Calculated properties

Compound, Symmetry, lab value, Functional, Result
Y3O4Br, Cmcm, -, r2SCAN shifted to the HSE06 gap, refractive index at 589 nm for light polarized along a 1.95; nb(589 nm) 1.94; refractive index nc at 589 nm 1.94
BaSr4U3O14, Cmce, -, r2SCAN shifted to the HSE06 gap, refractive index at 589 nm for light polarized along a 1.98; nb(589 nm) 2.00; refractive index nc at 589 nm 2.00
NdMnO₄, "I4₁/amd, tetragonal", -, r2SCAN+U shifted to the HSE06 gap, n⊥c (λ = 589 nm) 2.07; refractive index nc at 589 nm 2.27
Cs₇Fe₄Te₈, "Cc, monoclinic", -, r2SCAN+rVV10 shifted to the HSE06 gap, refractive index for 589 nm light polarised at an angle of 58° to the a-axis 2.54; nb(589 nm) 2.59; refractive index at 589 nm at 30° to the c axis 2.71
C₁₇H₁₆F₂O₂, "P1̄, triclinic", -, r2SCAN+rVV10 shifted to the HSE06 gap, refractive index at 589 nm at 41° to the c axis 1.56; refractive index at 589 nm for light polarized along a 1.77; refractive index at 589 nm at 50° to the c axis 1.93
Cs2US2Br4, C2/m, -, r2SCAN shifted to the HSE06 gap with spin–orbit coupling, refractive index at 589 nm at 28° to the c axis 2.07; nb(589 nm) 2.08; refractive index for 589 nm light polarised at an angle of 30° to the a-axis 2.32
NaBa₄CuO₄(CO₃)₂, "I4̄2m, tetragonal", -, r2SCAN shifted to the HSE06 gap, n⊥c (λ = 589 nm) 1.92; refractive index nc at 589 nm 1.82
rhodium pentafluoride, "C2/c, monoclinic", -, r2SCAN+rVV10 shifted to the HSE06 gap, refractive index for 589 nm light polarised at an angle of 53° to the a-axis 1.93; nb(589 nm) 2.24; refractive index at 589 nm at 30° to the c axis 2.34
RaAg₂O₄, "I4₁/a, tetragonal", -, r2SCAN shifted to the HSE06 gap, n⊥c (λ = 589 nm) 2.60; refractive index nc at 589 nm 3.12
RbScGeS₃, "P2₁/m, monoclinic", -, r2SCAN+rVV10 shifted to the HSE06 gap, refractive index at 589 nm at 20° to the c axis 2.48; refractive index for 589 nm light polarised at an angle of 42° to the a-axis 2.91; nb(589 nm) 3.45
AcBiOS₂, "P4/nmm, tetragonal", -, r2SCAN shifted to the HSE06 gap, n⊥c (λ = 589 nm) 4.29; refractive index nc at 589 nm 3.10
AgN₂Br, "Amm2, orthorhombic", -, r2SCAN+rVV10 shifted to the HSE06 gap, refractive index at 589 nm for light polarized along a 1.61; nb(589 nm) 1.87; refractive index nc at 589 nm 1.96
NaAlPo₂, "I4/mcm, tetragonal", -, r2SCAN shifted to the HSE06 gap with spin–orbit coupling, n⊥c (λ = 589 nm) 3.68; refractive index nc at 589 nm 4.48
WBr₂Cl₂, "C2/m, monoclinic", -, r2SCAN+U+rVV10 shifted to the HSE06 gap, refractive index at 589 nm at 60° to the c axis 2.22; refractive index for 589 nm light polarised at an angle of 22° to the a-axis 2.63; refractive index at 589 nm nearly normal to the ac plane 2.80
Cs2NpSe2Br2, I4/mmm, -, r2SCAN+rVV10 shifted to the HSE06 gap, n⊥c (λ = 589 nm) 2.21; refractive index nc at 589 nm 1.99
CoFeF₄, "Pnc2, orthorhombic", -, r2SCAN+U shifted to the HSE06 gap, refractive index at 589 nm for light polarized along a 1.57; nb(589 nm) 1.54; refractive index nc at 589 nm 1.57
NaInPo₂, "I4/mcm, tetragonal", -, r2SCAN shifted to the HSE06 gap with spin–orbit coupling, n⊥c (λ = 589 nm) 3.05; refractive index nc at 589 nm 3.72
Rb₂Y₂UTe₆, "C2/m, monoclinic", -, r2SCAN+rVV10 shifted to the HSE06 gap, "n(589 nm, E ⊥ ab) 2.37; index of refraction at 26° to the b-axis for a wavelength of 589 nm 2.72; refractive index for 589 nm light polarised at an angle of 26° to the a-axis 2.76"
LiCa₂NpO₆, "R3, rhombohedral", -, r2SCAN shifted to the HSE06 gap with spin–orbit coupling, n⊥c (λ = 589 nm) 2.09; refractive index nc at 589 nm 2.05
olivine iron phosphate, -, "refractive index = 1.89 (heterosite, at 589 nm, middle principal value, natural mineral, may contain Mn), refractive index = 1.86 (heterosite, at 589 nm, least principal value, natural mineral, may contain Mn)", r2SCAN+U shifted to the HSE06 gap, refractive index at 589 nm for light polarized along a 1.95; nb(589 nm) 1.88; refractive index nc at 589 nm 1.90
Na₃Ag₂HP₄O₁₄, "P1̄, triclinic", -, r2SCAN shifted to the HSE06 gap, refractive index for 589 nm light polarised at an angle of 33° to the a-axis 1.60; refractive index at 589 nm at 21° to the c axis 1.81; index of refraction at 58° to the b-axis for a wavelength of 589 nm 2.44
chromium nitride, "Immm, orthorhombic", "CrN (Fm-3m): refractive index = 1.6 (film, at 248 nm), refractive index = 1.292 (film, at 193 nm)", r2SCAN shifted to the HSE06 gap, refractive index at 589 nm for light polarized along a 4.77; nb(589 nm) 5.33; refractive index nc at 589 nm 4.24
Cs2MnTaS4, Fddd, -, r2SCAN+rVV10 shifted to the HSE06 gap, refractive index at 589 nm for light polarized along a 1.86; nb(589 nm) 2.26; refractive index nc at 589 nm 2.13
SrSb2B4O12, C2/c, -, r2SCAN shifted to the HSE06 gap, refractive index at 589 nm at 7° to the c axis 1.67; nb(589 nm) 1.75; RI at 589 nm (almost normal to the bc plane) 1.76